We ran r²SCAN+rVV10//rev-vdW-DF2 on the reaction of adsorbed NH3 with adsorbed O to give adsorbed NH2 and adsorbed OH on Ru(10-15) pre-covered with 8.9 O atoms per nm² (slab cell with a surface area of 1.35 nm²) (remark: not checked against measurements; the layer rearranges into a higher form than its reference, and a lower one may exist; the search may have missed a lower arrangement of the layer) and found that its reaction energy relative to isolated adsorbed species, without coadsorbate interactions is 0.17 eV.